## β-Si3N4(0001) with 6.0 NH2 and 6.0 NH per nm², band of the N-H stretch of hydrogen-bonded NH2 bonded to Si (one mode per cell) at the reacting site after the step N-H* + Hf(NEtMe)4 → N-Hf(NEtMe)3* + HNEtMe, 1.5 nm² cell
rev-vdW-DF2 results
remark: such values missed their lab check in r2SCAN+rVV10; the product may have lower forms
ω_harm: 3264 1/cm

## reaction MoCl4* + SiCl3* → MoCl3* + SiCl4* on the Si-terminated Mo3Si(110) surface
rev-vdW-DF2 results
remark: this method missed its lab check; further bonds break past the saddle
activation energy relative to the separately adsorbed reactants: 1.13 eV

## the gas-phase reaction SnF4(thf) → SnF4 + THF, thf: tetrahydrofuran
CCSD(T)//PBE0-D3(BJ) results
remark: not checked against measurements
reaction enthalpy for bond cleavage at 298 K: 102.5 kJ/mol

## a-SiO2 with a surface OH coverage of 4.1 per nm², trichloro(cyclopentadienyl)hafnium adsorbed on a full inhibitor layer of acetic acid (bound by AcOH + OH* → C2H3O2* + H2O; 3.4 per nm²), 1.45 nm² of surface per supercell
transition-state theory on optB88-vdW//r2SCAN+rVV10 results
remark: not checked against measurements; one patch of a glass that a learned potential made; the slab has a lower form; with estimated vibrations
Arrhenius activation energy of molecular desorption at 250 °C: 1.00 eV
log10 of the molecular desorption rate constant in s⁻¹ at 150 °C: 7.6
log10 of the molecular desorption rate constant in s⁻¹ at 250 °C: 9.9
log10 of the molecular desorption rate constant in s⁻¹ at 350 °C: 11.4